Simulation summary

Within DFT (r2SCAN), CaFe2Ga2C (P4/mmm) is found to have a net spin moment of 0.00 μB/atom.

Within DFT (r2SCAN), SrNi4C2 (Cmmm) is found to have a formation energy per atom of 0.01 eV/atom.

Within r2SCAN shifted to the HSE06 gap, Sr3GaRhO6 (R-3c) is found to have a long-wavelength refractive index of 2.06, an optical dielectric constant of 4.25, a real part of the complex refractive index at 589 nm of 2.11, a zero-frequency electronic birefringence Δn(0) of 0.137, a birefringence at 589 nm of 0.156 and a V-number of 29.

Within DFT (r2SCAN), HoFe2B2 (I4/mmm) is found to have an average Bader volume of Ho of 13.7 Å³, an average Bader volume of Fe of 10.9 Å³ and an average Bader volume of B of 11.2 Å³.

Rb2RaTa2O7 (I4/mmm) was studied in DFT (r2SCAN), where its 4p-projected electron count per Rb site in the occupied bands equals 6.0, its Rb 4p-band center vs. VBM (occupied states) equals -9.34 eV, its 5d-projected electron count per Ta site in the occupied bands equals 2.4, its Ta 5d-band center vs. VBM (occupied states) equals -3.42 eV, its 2p-projected electron count per O site in the occupied bands equals 5.0 and its O 2p-band center vs. VBM (occupied states) equals -2.08 eV.

Within DFT (r2SCAN), Ti4Cr2In5 (P2/m) is found to have a 5p-projected electron count per In site in the occupied bands of 2.3 and an occupied In 5p band center relative to the Fermi level of -3.06 eV.

Within r2SCAN+U, Fe2CrO5 (Cmcm) is found to have a net spin moment of 0.00 μB/atom.

Within r2SCAN+rVV10, BaSc2Bi2S (P4/mmm) is found to have a λ at the reflectance dip of 700 nm and a reflectivity at the bottom of the spectral dip of 35 %.

Within DFT (r2SCAN), Cs2Zn3O4 (Ibam) is found to have an average Bader volume of Cs of 29.8 Å³, an average Bader volume of Zn of 11.1 Å³ and an average Bader volume of O of 15.2 Å³.

PbGa2Cl2F6 (P-3m1) was studied in r2SCAN+rVV10, where its m* of holes parallel to the (001) plane equals 40 m_0 and its effective hole mass along the crystallographic c axis equals 28 m_0.

Within DFT (r2SCAN), Cr3Ni3Rh2 (Immm) is found to have a modulus of rigidity (G) of 105 GPa, a Young's modulus of elasticity of 264 GPa, a Poisson's ratio ν of 0.26, a D_calc of 9.08 g/cm^3, a modulus of hydrostatic compression of 180 GPa and a universal anisotropy index A^U of 0.87.

Within DFT (r2SCAN), Hf10VSnSb4 (I422) is found to have a V spin moment magnitude (with SOC) of 1.50 μB.